Calculated properties

When gaseous CF3CHO (name: trifluoroacetaldehyde) is calculated with binary-encounter-Bethe (BEB) theory on Hartree-Fock orbitals with an ωB97M-V threshold (remark: not checked against measurements), the total electron ionization cross section at 100 eV is 7.06 Å², the total electron ionization cross section at 200 eV is 6.54 Å², the total electron ionization cross section at 500 eV is 4.34 Å² and the total electron ionization cross section at 1000 eV is 2.77 Å².

We ran rev-vdW-DF2 on the reaction RuCp2(g) + SiCl4(g) + 7 H2(g) → RuSi(s) + 5 C2H4(g) + 4 HCl(g) (remark: this method missed its lab check, putting depositions too far uphill) and found that its ZPE-uncorrected reaction energy (electronic energies only) is 1.57 eV, its Δ_rG at 200 °C, p_i = 1 bar for every gas is 1.19 eV, its Δ_rG at 300 °C, p_i = 1 bar for every gas is 0.96 eV and its Δ_rG at 400 °C, p_i = 1 bar for every gas is 0.76 eV.

When the aqueous cleavage of the Ge-Si bond of GeH2(SiH3)-SiH3 (a cluster model of SiGe) by HF with acetic acid (3 further explicit waters, etchant at 1 mol/L, its parts already together, direct path with no adduct) is calculated with B3LYP-D4/C-PCM (remark: this method missed its lab check; ωB97M-V's barriers for Ge and SiGe are far above those from measured etch rates), the Gibbs free energy increase at 25 °C between the two points that define the ωB97M-V barrier is 175.9 kJ mol⁻¹.

We ran rev-vdW-DF2//r²SCAN+rVV10 on the reaction Cu* + 2 Hhfac(g) → Cu(hfac)2(g) + H2(g) at the added Cu atom (originally bonded to 3 Cu) on Cu(111) with an adatom (1.37 nm² supercell) (remark: not checked against measurements) and found that its overall ΔE per removed atom is 0.22 eV.

When the reaction 2 As (top layer) → As2(g) + a dimer vacancy (desorption of a group V dimer) at the two atoms of one dimer (bare As and bare As) on clean GaAs(001)-β2(2×4), strained by +3.0% in its plane (at a top dimer, A_cell = 2.71 nm²) is calculated with rev-vdW-DF2//r²SCAN+rVV10 (remark: not checked against measurements; for the first to leave a perfect terrace), the reaction energy ΔE_r to the isolated products is 3.02 eV.

We ran r²SCAN ΔSCF on r²SCAN+rVV10 geometries on a surface In atom (bonded to 5 O, and to Cl of the adsorbate; 1.2 Å below the adsorbate-free surface's top heavy atom) beside intact adsorbed TaCl5 on amorphous InGaZnO4 with 6.9 OH per nm² (coverage 0.86 per nm²) (remark: its lab check passed, but had no case like this; one small patch, and a learned potential made the glass; the surface is metastable, as it has a lower form; its calibration, in a metal, may not carry over; at best metastable, as a reacted form is lower; a bond of the surface opens) and found that its binding energy E_b of the indium 3d5/2 level with respect to the vacuum level of the surface without adsorbates (calibrated to one measured line) is 449.44 eV.

When interstitial Li inside the layer in free-standing monolayer 2H-MoSe2 is calculated with DFT-HSE06 (remark: the same atoms are lower as another defect; such sites, shapes and spins missed their lab check), the Bader charge of the Li atom in charge state -2 is 0.79 e.

We ran ωB97M-V//ωB97X-D3(BJ) on the reaction V(O)H3(g) → VH3(g) + O(g) (remark: not checked against measurements; unsure, as CCSD(T) disagrees) and found that its 0 K bond dissociation energy is 5.80 eV.

We ran r²SCAN-D4//ωB97X-D3(BJ) on the gas-phase dissociative ionization e⁻ + SnCl2(NEtMe) → SnCl2⁺ + NEtMe + 2 e⁻ (remark: not checked against measurements) and found that its thermochemical reaction threshold ΔE(0 K) is 10.90 eV.

We ran scalar-relativistic MP2 on an isolated H⁰–Se⁰ atom pair (zero of energy at infinitely separated atoms, lowest electronic state obtained) (remark: not checked against measurements) and found that its E_int at R = 1.2 Å is -2.070 eV.

We ran DFT-r2SCAN on a Zn atom (neighbours O at 1.89, 1.91, 2.12 and 2.15 Å; H at 1.71 Å; nearest metal Ga at 2.85 Å; 1.71 Å from the defect) at interstitial H (charge 0; as H on metal; nearest metals Zn at 1.7 Å, Zn at 1.7 Å, Ga at 2.5 Å, Zn at 2.9 Å and In at 3.4 Å) in amorphous oxide with a metal composition of In:Ga:Zn = 1:3:6 (remark: a learned potential made the glass; the structure isn't a minimum in HSE06; this form is never the stable one in HSE06) and found that its site-projected s spin magnetisation (PAW sphere) is -0.012 electrons, its p-electron spin moment of the atom within its PAW sphere is 0.005 electrons and its d-projected spin population within the atomic PAW sphere is 0.082 electrons.

When Ru on Hf's site in monoclinic HfO2 [P21/c] (charge +1, spin 3/2, about C1 symmetry, nucleus: Ru with 6 O at 1.87 to 2.06 Å, part of the defect and with the most spin) is calculated with PBEsol on HSE06 geometries (remark: not checked against measurements), the ¹⁰¹Ru nuclear quadrupole coupling constant e²qQ/h is 49.9 MHz.

When an O atom (bonded to 2 In, 1 Ga and 1 Zn; 3.49 Å from the defect) at an O vacancy holding one H (charge +1; as H on metal; the missing O was bonded to 1 In, 1 Ga and 1 Zn; nearest metals Zn at 1.8 Å, In at 2.2 Å, Ga at 2.7 Å, Zn at 3.3 Å and Zn at 3.7 Å) in amorphous oxide with a metal composition of In:Ga:Zn = 1:3:2 is calculated with DFT-r2SCAN (remark: not checked against measurements; a learned potential made the glass; without the cell's charged background, about 0.2 eV higher per unit of positive charge; with the core hole its sign may differ), the O 1s binding energy shift without final-state effects, relative to the O average in the defect-free film is 0.49 eV and the initial-state O 1s core-level shift (CLS) from the same atom's binding energy in the pristine structure is 0.01 eV.

We ran DFT-r2SCAN on an Cu-atom interstitial in amorphous SiCN:H film material with hydrogen concentration of 21 at.% (charge state +1, averaged over the lowest-energy site in each cell) (remark: the glass is a bond-switching model; the guest binds to a flaw of the glass in some cells) and found that its Bader charge on the Cu atom is 0.60 e and its total magnetization is 0 Bohr magnetons.

We ran DFT-HSE06 on wurtzite ZnO with Li on 4.17% of the cation sites and B on 4.17% of the cation sites (stress-free, one quasi-random Zn44Li2B2O48 cell, single domain) (remark: the same calculation in r2SCAN+rVV10 missed its lab check) and found that its d33 is 9.2 pm/V, its d31 is -4.5 pm/V, its d15 is -9.4 pm/V and its piezoelectric strain coefficient d33,f of a laterally clamped film, along c is 5.13 pm/V.

We ran DFT-r2SCAN on an O atom (bonded to 2 In and 2 Zn; 3.20 Å from the defect) at interstitial H (charge +1; as a hydroxyl; nearest metals Zn at 2.2 Å, Zn at 2.5 Å, In at 2.6 Å, In at 2.8 Å and In at 2.8 Å) in amorphous oxide with a metal composition of In:Ga:Zn = 1:1:2 (remark: such values missed their lab check; a learned potential made the glass) and found that its C_Q (e²qQ/h) of ¹⁷O is -2.68 MHz and its quadrupolar asymmetry parameter η_Q is 0.85.